At the HSE06-D3(BJ)//r²SCAN+rVV10 level, the reaction MgCl2* + CO(g) → MgCl2(CO)* at a top Mg atom (originally bonded to 5 O) on (100)-oriented MgO with a clean surface (surface unit cell of 1.41 nm²) (remark: not checked against measurements; a state may be metastable) shows a ΔE of ligand uptake of 0.19 eV.

According to transition-state theory on ωB97M-V//r²SCAN+rVV10, the reaction O-SiH3* + NH3 → O-SiH2(NH2)* + H2 (co-reactant's ligand exchange; following O-H* + SiH3(NiPr2) → O-SiH3* + HNiPr2; the grafted Si is bonded to one O of the surface) on α-cristobalite SiO2(101) with 4.9 single silanols per nm² (1.63 nm² cell) (remark: r2SCAN+rVV10 missed its lab check on barriers; a higher saddle may lie on the way) has a log k (base 10, s⁻¹) referenced to the adsorbed state, T = 300 °C of -1.7 and a log k (base 10, s⁻¹) referenced to the adsorbed state, T = 400 °C of 0.0.

At the HSE06 ΔSCF on r²SCAN+rVV10 geometries level, a surface N atom (bonded to H and Si, and to C of the adsorbate; 0.5 Å below the adsorbate-free surface's top heavy atom) beside reacted 3-hexyne (inserted into a surface Si-N bond) on amorphous Si3N4 surface with 4.3 NH2 and 4.3 NH groups per nm² (adsorbed at an areal density of 0.86/nm²) (remark: its lab check passed, but had no case like this; one small patch, and a learned potential made the glass; the surface is metastable, as it has a lower form; other products may be lower) shows a N 1s BE (vs. E_vac of the adsorbate-free surface, one-point calibration to experiment) of 402.15 eV and a ΔBE(N 1s) vs. the substrate peak of 1.07 eV.

According to r²SCAN+rVV10, the reaction [C5H14NSi]* + InMe3 → Me* + [C5H14NSi]InMe2* (InMe3 = trimethylindium) at a full inhibitor layer of (dimethylamino)trimethylsilane (bound by SiMe3(NMe2) → SiC5H14N* + ½ H2; 2.0 per nm²) on bare Mo(110) (1.54 nm² cell) (remark: not checked against measurements) has an energy of the adsorbed products relative to the separated reactants of 0.17 eV.

At the HSE06 on r²SCAN geometries level, an In atom (bonded to 5 O at 2.06 to 2.21 Å) (the highest in coupling of 3 such) in amorphous In-Ga-Zn-O (In:Ga:Zn = 10:1:1) (quenched structure 1, no defects) (remark: such values missed their lab check, which had only other elements; a learned potential made the glass; the sign means little, as η is near 1) shows a QCC C_Q for In-115 of 272 MHz.

At the PBEsol level, the band of the symmetric Si-H stretch of SiH2 bonded to Ge and Si (one mode per cell) at the reacting site after the step Si2H6(g) → Si2H5* + H* (at the two atoms of one dimer (bare Si and bare Ge)) on otherwise hydrogen-saturated 2×1 silicon (001) surface (2.4 nm² supercell) (remark: not checked against measurements; the product may have lower forms; rough, from few k-points) shows an IR intensity per cell summed over both in-plane directions of 85 km/mol.

At the r²SCAN+rVV10 level, orthorhombic Pca2_1 ZrO2 with La and Ga on 3.12% and 3.12% of the cation sites and compensating V_O on 1.56% of the O sites (zero external stress, random alloy modelled by one Zr30LaGaO63 SQS) shows an average transverse effective charge Z*_T of La of 4.26 e, an average transverse effective charge Z*_T of Zr of 5.35 e, an average transverse effective charge Z*_T of Ga of 3.52 e and an average transverse effective charge Z*_T of O of -2.67 e.

According to RPBE//rev-vdW-DF2, the dechlorination step TiCpCl3* + AlH2* → TiCpCl2* + AlH2Cl* on the Al termination of Al3Ti(110) (remark: this method puts whole depositions too far uphill) has a ΔE_rxn (species adsorbed separately) of -0.77 eV.

According to HSE06, O vacancy with added N near the amorphous HfO2/amorphous In3GaZn2O8 interface (depth in a-In3GaZn2O8 = 6.4 Å, relative to interface 1) (remark: one site in one model; includes a wider rearrangement of the stack; not checked against measurements) has a detachment energy of nitrogen as a free atom, with the charge state staying at +1 of 2.96 eV.

At the rev-vdW-DF2 level, Ta(NtBu)(NEt2)3 adsorbed on bare C54-TiSi2(001) (coverage 0.64 per nm², reacted: split into TaC12H29N3 (on Si and Ti) and C4H10N (on Si and Ti), 1 Ta-N bond opened) (remark: not checked against measurements; the thin slab distorts; the surface is metastable, as it has a lower form; other products may be lower) shows an E_ads for reactive adsorption from the gas phase (negative if exothermic) of -3.07 eV.

According to PBEsol on HSE06 geometries, Al replacing Hf adjacent to the O vacancy (Al_{Hf}–V_{O}) in ordered Hf0.5Zr0.5O2 [Pc] (polar orthorhombic phase, Hf and Zr in alternate (001) planes, charge +2, spin 1/2, on the O site with 2 Hf and 2 Zr at a mean 2.19 Å, about C1 symmetry, nucleus: Zr with 7 O at 2.01 to 2.36 Å, 2.36 Å from the atom with the most spin) has a quadrupole interaction constant eQV_zz/h for zirconium-91 of -42.0 MHz and a N↑ − N↓ in the atom's Voronoi cell of -0.005 electrons.

According to LAK on r²SCAN geometries, a Ga atom (bonded to 4 O; 2.68 Å from the defect) at an O vacancy holding two H (charge +2; as one H on metal and a hydroxyl; the missing O was bonded to 2 Ga and 1 Zn; nearest metals Ga at 1.8 Å, Zn at 2.0 Å, Ga at 2.7 Å, Zn at 3.1 Å and Zn at 3.6 Å) in a-InGaZnO4 at a low density of 5.24 g/cm³ (remark: such values missed their lab check; a learned potential made the glass) has a ⁷¹Ga NMR quadrupolar coupling parameter C_Q of 30.9 MHz.